When the gas-phase reaction Zr(MeCp)2Me(OMe) + H2O → Zr(MeCp)Me(OH)(OMe) + MeCpH is calculated with transition-state theory on ωB97M-V//PBE0-D3(BJ) (remark: not checked against measurements; the barrier from the reactants' complex may be much higher), the log10 k_eff (s⁻¹) per molecule at 100 Pa co-reactant pressure and 200 °C is -7.6, the log10 k_eff (s⁻¹) per molecule at 100 Pa co-reactant pressure and 300 °C is -5.9 and the log10 k_eff (s⁻¹) per molecule at 100 Pa co-reactant pressure and 400 °C is -4.7.

We ran transition-state theory on r2SCAN-D4//PBE0-D3(BJ) on the gas-phase reaction ZrBr4 + HF → ZrFBr3 + HBr (remark: not checked against measurements; the barrier from the reactants' complex may be much higher) and found that its log10 k_eff (s⁻¹) per molecule at 100 Pa co-reactant pressure and 200 °C is 4.4, its log10 k_eff (s⁻¹) per molecule at 100 Pa co-reactant pressure and 300 °C is 4.2 and its log10 k_eff (s⁻¹) per molecule at 100 Pa co-reactant pressure and 400 °C is 4.2.

When the gas-phase reaction BiI3 + H2O → BiI2(OH) + HI is calculated with transition-state theory on ωB97M(2)//ωB97M-V (remark: not checked against measurements; the saddle lies below the separated products; the barrier from the reactants' complex may be much higher), the log10 k_eff (s⁻¹) per molecule at 100 Pa co-reactant pressure and 200 °C is -5.8, the log10 k_eff (s⁻¹) per molecule at 100 Pa co-reactant pressure and 300 °C is -4.3 and the log10 k_eff (s⁻¹) per molecule at 100 Pa co-reactant pressure and 400 °C is -3.2.

We ran transition-state theory on ωB97M(2)//PBE0-D3(BJ) on the gas-phase reaction HfCp(NMe2)3 + HF → HfCpF(NMe2)2 + HNMe2 (remark: not checked against measurements; the reactants first form a complex; the barrier from the reactants' complex may be much higher) and found that its log10 k_eff (s⁻¹) per molecule at 100 Pa co-reactant pressure and 200 °C is 6.9, its log10 k_eff (s⁻¹) per molecule at 100 Pa co-reactant pressure and 300 °C is 6.0 and its log10 k_eff (s⁻¹) per molecule at 100 Pa co-reactant pressure and 400 °C is 5.4.

We ran transition-state theory on r2SCAN-D4//PBE0-D3(BJ) on the gas-phase reaction Co(acac)3 + HF → CoF(acac)2 + Hacac (acac: acetylacetonato) (remark: not checked against measurements; the saddle lies below the separated products; the functionals disagree widely; a ground state's spin is unsure; the products need a change of spin; the barrier from the reactants' complex may be much higher) and found that its log10 k_eff (s⁻¹) per molecule at 100 Pa co-reactant pressure and 200 °C is -6.7, its log10 k_eff (s⁻¹) per molecule at 100 Pa co-reactant pressure and 300 °C is -4.9 and its log10 k_eff (s⁻¹) per molecule at 100 Pa co-reactant pressure and 400 °C is -3.6.

When the gas-phase reaction MoCpMe(CO)3 + NH3 → MoCp(NH2)(CO)3 + CH4 is calculated with transition-state theory on ωB97M-V//PBE0-D3(BJ) (remark: not checked against measurements; the barrier from the reactants' complex may be much higher), the log10 k_eff (s⁻¹) per molecule at 100 Pa co-reactant pressure and 200 °C is -23.0, the log10 k_eff (s⁻¹) per molecule at 100 Pa co-reactant pressure and 300 °C is -18.4 and the log10 k_eff (s⁻¹) per molecule at 100 Pa co-reactant pressure and 400 °C is -15.2.

We ran transition-state theory on CCSD(T)//PBE0-D3(BJ) on the gas-phase reaction SeEt2 + H2O → SeEt(OH) + C2H6 (remark: not checked against measurements; the barrier from the reactants' complex may be much higher) and found that its log10 k_eff (s⁻¹) per molecule at 100 Pa co-reactant pressure and 200 °C is -37.3, its log10 k_eff (s⁻¹) per molecule at 100 Pa co-reactant pressure and 300 °C is -30.2 and its log10 k_eff (s⁻¹) per molecule at 100 Pa co-reactant pressure and 400 °C is -25.2.

When the gas-phase reaction SiCl4 + H2S → SiCl3(SH) + HCl is calculated with transition-state theory on CCSD(T)//PBE0-D3(BJ) (remark: not checked against measurements; the barrier from the reactants' complex may be much higher), the log10 k_eff (s⁻¹) per molecule at 100 Pa co-reactant pressure and 200 °C is -15.8, the log10 k_eff (s⁻¹) per molecule at 100 Pa co-reactant pressure and 300 °C is -12.5 and the log10 k_eff (s⁻¹) per molecule at 100 Pa co-reactant pressure and 400 °C is -10.1.

When the gas-phase reaction Cu(Me-amd)2 + H2O → Cu(OH)(Me-amd) + HMe-amd (Me-amd: N,N'-dimethylacetamidinato) is calculated with transition-state theory on ωB97M-V//PBE0-D3(BJ) (remark: not checked against measurements; the saddle lies below the separated products; the reactants first form a complex; the barrier from the reactants' complex may be much higher), the log10 k_eff (s⁻¹) per molecule at 100 Pa co-reactant pressure and 200 °C is 2.1, the log10 k_eff (s⁻¹) per molecule at 100 Pa co-reactant pressure and 300 °C is 2.2 and the log10 k_eff (s⁻¹) per molecule at 100 Pa co-reactant pressure and 400 °C is 2.2.

When the gas-phase reaction GeBr4 + HF → GeFBr3 + HBr is calculated with transition-state theory on PBE0-D3(BJ) (remark: not checked against measurements; the barrier from the reactants' complex may be much higher), the log10 k_eff (s⁻¹) per molecule at 100 Pa co-reactant pressure and 200 °C is -9.3, the log10 k_eff (s⁻¹) per molecule at 100 Pa co-reactant pressure and 300 °C is -7.1 and the log10 k_eff (s⁻¹) per molecule at 100 Pa co-reactant pressure and 400 °C is -5.5.

When the gas-phase reaction GaMe3 + NH3 → GaMe2(NH2) + CH4 is calculated with transition-state theory on ωB97M(2)//PBE0-D3(BJ) (remark: not checked against measurements; the barrier from the reactants' complex may be much higher), the log10 k_eff (s⁻¹) per molecule at 100 Pa co-reactant pressure and 200 °C is -5.9, the log10 k_eff (s⁻¹) per molecule at 100 Pa co-reactant pressure and 300 °C is -4.4 and the log10 k_eff (s⁻¹) per molecule at 100 Pa co-reactant pressure and 400 °C is -3.3.

When the gas-phase reaction Al(iPr)3 + NH3 → Al(iPr)2(NH2) + C3H8 is calculated with transition-state theory on PBE0-D3(BJ) (remark: not checked against measurements; the barrier from the reactants' complex may be much higher), the log10 k_eff (s⁻¹) per molecule at 100 Pa co-reactant pressure and 200 °C is 2.5, the log10 k_eff (s⁻¹) per molecule at 100 Pa co-reactant pressure and 300 °C is 2.4 and the log10 k_eff (s⁻¹) per molecule at 100 Pa co-reactant pressure and 400 °C is 2.3.

When the gas-phase reaction WCl4 + NH3 → WCl3(NH2) + HCl is calculated with transition-state theory on PBE0-D3(BJ) (remark: not checked against measurements; the saddle lies below the separated products; the barrier from the reactants' complex may be much higher), the log10 k_eff (s⁻¹) per molecule at 100 Pa co-reactant pressure and 200 °C is -1.5, the log10 k_eff (s⁻¹) per molecule at 100 Pa co-reactant pressure and 300 °C is -0.6 and the log10 k_eff (s⁻¹) per molecule at 100 Pa co-reactant pressure and 400 °C is 0.1.

When the gas-phase reaction PMe3 + H2O → PMe2(OH) + CH4 is calculated with transition-state theory on CCSD(T)//PBE0-D3(BJ) (remark: not checked against measurements; the barrier from the reactants' complex may be much higher), the log10 k_eff (s⁻¹) per molecule at 100 Pa co-reactant pressure and 200 °C is -30.6, the log10 k_eff (s⁻¹) per molecule at 100 Pa co-reactant pressure and 300 °C is -24.7 and the log10 k_eff (s⁻¹) per molecule at 100 Pa co-reactant pressure and 400 °C is -20.5.

We ran transition-state theory on CCSD(T)//PBE0-D3(BJ) on the gas-phase reaction Hf(MeCp)2Me(OMe) + H2O → Hf(MeCp)2(OH)(OMe) + CH4 (remark: not checked against measurements; the barrier from the reactants' complex may be much higher) and found that its log10 k_eff (s⁻¹) per molecule at 100 Pa co-reactant pressure and 200 °C is -4.8, its log10 k_eff (s⁻¹) per molecule at 100 Pa co-reactant pressure and 300 °C is -3.6 and its log10 k_eff (s⁻¹) per molecule at 100 Pa co-reactant pressure and 400 °C is -2.8.

When the gas-phase reaction V(OtBu)4 + H2O → V(OH)(OtBu)3 + tBuOH is calculated with transition-state theory on PBE0-D3(BJ) (remark: not checked against measurements; the barrier from the reactants' complex may be much higher), the log10 k_eff (s⁻¹) per molecule at 100 Pa co-reactant pressure and 200 °C is -3.3, the log10 k_eff (s⁻¹) per molecule at 100 Pa co-reactant pressure and 300 °C is -2.3 and the log10 k_eff (s⁻¹) per molecule at 100 Pa co-reactant pressure and 400 °C is -1.7.

When the gas-phase reaction SiMe3(NC4H8) + H2O → SiMe3(OH) + pyrrolidine (NC4H8: pyrrolidino) is calculated with transition-state theory on CCSD(T)//PBE0-D3(BJ) (remark: not checked against measurements; the barrier from the reactants' complex may be much higher), the log10 k_eff (s⁻¹) per molecule at 100 Pa co-reactant pressure and 200 °C is -7.6, the log10 k_eff (s⁻¹) per molecule at 100 Pa co-reactant pressure and 300 °C is -6.0 and the log10 k_eff (s⁻¹) per molecule at 100 Pa co-reactant pressure and 400 °C is -4.8.

We ran transition-state theory on ωB97M(2)//PBE0-D3(BJ) on the gas-phase reaction NbCl5 + HF → NbFCl4 + HCl (remark: not checked against measurements; the barrier from the reactants' complex may be much higher) and found that its log10 k_eff (s⁻¹) per molecule at 100 Pa co-reactant pressure and 200 °C is 2.5, its log10 k_eff (s⁻¹) per molecule at 100 Pa co-reactant pressure and 300 °C is 2.6 and its log10 k_eff (s⁻¹) per molecule at 100 Pa co-reactant pressure and 400 °C is 2.7.

When the gas-phase reaction SbEt3 + HF → SbEt2F + C2H6 is calculated with transition-state theory on ωB97M-V//PBE0-D3(BJ) (remark: not checked against measurements; the barrier from the reactants' complex may be much higher), the log10 k_eff (s⁻¹) per molecule at 100 Pa co-reactant pressure and 200 °C is -11.0, the log10 k_eff (s⁻¹) per molecule at 100 Pa co-reactant pressure and 300 °C is -8.5 and the log10 k_eff (s⁻¹) per molecule at 100 Pa co-reactant pressure and 400 °C is -6.8.

We ran transition-state theory on PBE0-D3(BJ) on the gas-phase reaction Zn(OMe)2 + HF → ZnF(OMe) + MeOH (remark: not checked against measurements; the saddle lies below the separated products; the reactants first form a complex; the barrier from the reactants' complex may be much higher; at the collision or kT/h limit) and found that its log10 k_eff (s⁻¹) per molecule at 100 Pa co-reactant pressure and 300 °C is 6.9.

When the gas-phase reaction B(OtBu)3 + H2O → B(OH)(OtBu)2 + tBuOH is calculated with transition-state theory on ωB97M(2)//PBE0-D3(BJ) (remark: not checked against measurements; the barrier from the reactants' complex may be much higher), the log10 k_eff (s⁻¹) per molecule at 100 Pa co-reactant pressure and 200 °C is -9.0, the log10 k_eff (s⁻¹) per molecule at 100 Pa co-reactant pressure and 300 °C is -7.0 and the log10 k_eff (s⁻¹) per molecule at 100 Pa co-reactant pressure and 400 °C is -5.6.

When the gas-phase reaction WO2Cl2 + H2 → WO2HCl + HCl is calculated with transition-state theory on PBE0-D3(BJ) (remark: not checked against measurements), the log10 k_eff (s⁻¹) per molecule at 100 Pa co-reactant pressure and 200 °C is -11.0, the log10 k_eff (s⁻¹) per molecule at 100 Pa co-reactant pressure and 300 °C is -8.4 and the log10 k_eff (s⁻¹) per molecule at 100 Pa co-reactant pressure and 400 °C is -6.5.

We ran transition-state theory on PBE0-D3(BJ) on the gas-phase reaction Al(OMe)3 + H2S → Al(OMe)2(SH) + MeOH (remark: not checked against measurements; the saddle lies below the separated products; the reactants first form a complex; the barrier from the reactants' complex may be much higher) and found that its log10 k_eff (s⁻¹) per molecule at 100 Pa co-reactant pressure and 200 °C is 6.1, its log10 k_eff (s⁻¹) per molecule at 100 Pa co-reactant pressure and 300 °C is 5.5 and its log10 k_eff (s⁻¹) per molecule at 100 Pa co-reactant pressure and 400 °C is 5.1.

When the gas-phase reaction Mg(EtCp)2 + H2O → Mg(EtCp)(OH) + EtCpH is calculated with transition-state theory on ωB97M(2)//PBE0-D3(BJ) (remark: not checked against measurements; the saddle lies below the separated products; the barrier from the reactants' complex may be much higher), the log10 k_eff (s⁻¹) per molecule at 100 Pa co-reactant pressure and 200 °C is 0.2, the log10 k_eff (s⁻¹) per molecule at 100 Pa co-reactant pressure and 300 °C is 0.6 and the log10 k_eff (s⁻¹) per molecule at 100 Pa co-reactant pressure and 400 °C is 0.9.